DFT results

formula	symmetry	system	method	remark	highest-frequency Γ mode without LO–TO splitting [cm^-1]
NiAuIn₂	R3m	-	HSE	without LO-TO splitting	216
Pt₇In	Fm3̄m	-	GGA-PBEsol	without LO-TO splitting	205
Ta₂Co	I4/mcm	-	PET-OMAD-S (machine-learned potential)	without LO-TO splitting	288
Zr₂TiRh	P4/mmm	-	PET-OMat-S (machine-learned potential)	without LO-TO splitting	229
NiPtAl2	I-4m2	-	HSEsol	without LO-TO splitting	382
Mg₆TiO₈	Fm3̄m	under uniaxial strain of -0.75% in the [001] direction	SevenNet-0 (machine-learned potential)	without LO-TO splitting	613
Y2Ga3Al3	Pmmm	-	GGA-PBEsol	without LO-TO splitting	282
Cu₃Al	I4/mmm	-	r²SCAN	without LO-TO splitting	296
K₂LiIrCl₆	I4/m	-	r²SCAN	without LO-TO splitting	331
Ba₂SrCdS₄	Cmmm	-	PET-OMat-S (machine-learned potential)	without LO-TO splitting	258
Ti2Zn	P-62m	-	HSEsol	doubtful: the cell's symmetry or starting geometry may have kept it from a lower structure; without LO-TO splitting	349
Hg2Zn2S3Se	P3m1	-	GGA-PBEsol	without LO-TO splitting	327
ordered In₀.₂Ga₀.₈P	I4̄m2	-	GGA-PBEsol	without LO-TO splitting	374
fluorite-type AuIn₂	-	under uniaxial strain of +1.6% in the [111] direction	PET-OMAD-S (machine-learned potential)	without LO-TO splitting	118
MgCd2HgS4	I-42m	-	PET-OMat-S (machine-learned potential)	without LO-TO splitting	328
BaGeO₃ (barium germanate)	R3̄	-	r²SCAN	without LO-TO splitting	695
Zn3BN3	P4/mmm	-	r²SCAN	without LO-TO splitting	1755
Mo2Ru3Ni	P-6m2	-	SevenNet-l3i5 (machine-learned potential)	without LO-TO splitting	235
CaLaZr2O6	R32	-	SevenNet-l3i5 (machine-learned potential)	without LO-TO splitting	608
BaAs2InS4	I222	-	GGA-PBEsol	without LO-TO splitting	281
HfIrGe₂	P4/nmm	-	PET-OMat-S (machine-learned potential)	without LO-TO splitting	222
In4P3Sb	I-42m	-	N12	without LO-TO splitting	324
Cs₂KMoF₆	Fm3̄m	-	Hartree-Fock	without LO-TO splitting	526
NiV	Pm-3m	on the lattice of MoV	PET-OMat-S (machine-learned potential)	without LO-TO splitting	99